a (101)-oriented Sm₂CrNiSi₄ surface (space group Pmmn, #59) was studied in DFT-r2SCAN, where its surface energy equals 1.61 J/m2.